Simulation summary

crystal; space group; case; theory; remark; result
La3Pt8Ge3; C2/m; -; r²SCAN; -; "lightness (L*) 75; CIELAB a* (+ red, − green) 2; b* (CIELAB color) 2; C* value in CIELAB color space 3"
TaPd6Al; P4/mmm; -; r²SCAN; -; ΔEf -0.59 eV per atom
Ra2LuRuO6; Fm-3m; -; r²SCAN; -; energy separation to the next valence band of the same spin 0.00 eV
MnIrP; Pnma; -; r²SCAN; -; "electron occupation of the 3d subshell per manganese atom 5.6; occupied Mn 3d band center relative to the Fermi level -3.16 eV; electron occupation of the 5d subshell per iridium atom 8.0; occupied Ir 5d band center relative to the Fermi level -4.15 eV; electron occupation of the 3p subshell per phosphorus atom 3.7; occupied P 3p band center relative to the Fermi level -6.15 eV"
RbYbSiS4; P212121; -; r²SCAN+rVV10; -; "energy above the hull (EAH) 0.0 meV per atom; cohesive energy 4.41 eV per atom; density 3.94 g/cc; SOC-corrected formation energy -1.537 eV per atom"
Tl3CeF7; Cm; -; r²SCAN shifted to the HSE06 gap; -; "principal refractive index at 589 nm (17° from a) 1.86; RI at 589 nm (along b) 1.89; refractive index n for 589 nm light polarised at 11° to the c axis 1.92"
SrCo2GeAs; I4mm; -; r²SCAN; With all its spins parallel, the crystal lies 7.8 meV per spin above this order in r2SCAN, which is far less than in the model. So its spins don't follow the model, and none of these values can be relied on; average spin moment ms per Co site including the moments it induces 0.86 Bohr magnetons
Na2CuMgF6; P21/c; -; HSE06; -; calculated minimum vertical gap between the valence and conduction bands 4.39 eV
BaSr2F7; C2/m; -; r²SCAN; -; "average Bader volume per Ba atom 23.4 Å3; average Bader volume per Sr atom 17.0 Å3; average Bader volume per F atom 16.2 Å3"
ZnBe2Te3; Cc; -; r²SCAN; -; C46 -9.2 GPa
La2NiPdSb2; P-6m2; -; r²SCAN; -; "average Bader charge of La 1.59 e; average Bader charge of Ni -0.50 e; average Bader charge of Pd -0.87 e; average Bader charge of Sb -0.90 e"
Ba2Au6InAl; C2/m; -; r²SCAN; -; average volume per atom 26.0 Å^3/atom
YCu6O8; Fm-3m; -; r²SCAN; -; N(EF) 0.087 per eV per atom
BaAm2S4; Pnma; -; r²SCAN+rVV10; -; magnetic moment 1.71 μB per atom
Y2Ni4PdGa3; P-4m2; -; r²SCAN; -; "reflectance at 450 nm 56 %; reflectance at 550 nm 56 %; reflectance at 633 nm 59 %; reflectance at 650 nm 59 %"
CaNpP2; R-3m; 237Np Mössbauer spectrum; r²SCAN; -; isomeric shift of Np referred to NpAl2 0.00 mm/s
Cs3GdSb2O6; P-3m1; -; r²SCAN; -; "electron occupation of the 5s subshell per antimony atom 1.3; band center ε_5s − E_VBM of occupied Sb states -6.54 eV; electron occupation of the 5p subshell per antimony atom 1.8; band center ε_5p − E_VBM of occupied Sb states -3.11 eV; electron occupation of the 2p subshell per oxygen atom 5.1; band center ε_2p − E_VBM of occupied O states -2.12 eV"
KMo2S4; P2; -; r²SCAN; -; average volume per atom 21.7 Å^3/atom
BaCd(CO3)2; R-3; -; r²SCAN with spin–orbit coupling; -; "valence-band spin splitting Δv 0.00 meV; k-linear spin-splitting coefficient of the valence band 0.00 eV Å; magnitude of the conduction-band spin splitting 0.00 meV; conduction-band spin-splitting constant α 0.00 eV Å"
CmHP4O12; P-1; -; r²SCAN; -; "Cm spin moment magnitude (with SOC) 6.28 Bohr magnetons; total spin magnetization with SOC 6.84 μB per formula unit"
Fe2Ti3P6O24Te; P1; -; r²SCAN+U shifted to the HSE06 gap; -; "refractive index n (λ → ∞) 1.86; high-frequency dielectric constant ε∞ 3.45; index of refraction at 589 nm 1.77; long-wavelength birefringence 0.104; birefringence at 589 nm 0.241; threshold energy for direct absorption of 1 per micrometer 1.68 eV"
pyrochlore Eu2Ir2O7; -; -; r²SCAN; -; calculated energy gap including spin-orbit interaction 0.00 eV
Gd2TiO5; P21/c; -; r²SCAN; -; "electron occupation of the 5d subshell per gadolinium atom 1.2; band center ε_5d − E_VBM of occupied Gd states -2.24 eV; electron occupation of the 4f subshell per gadolinium atom 7.1; band center ε_4f − E_VBM of occupied Gd states -1.91 eV; electron occupation of the 3d subshell per titanium atom 2.1; band center ε_3d − E_VBM of occupied Ti states -2.46 eV"
CaCd2NpO6; R3; -; r²SCAN+U; -; "energy above the hull (EAH) 34 meV per atom; density 7.02 g/cc"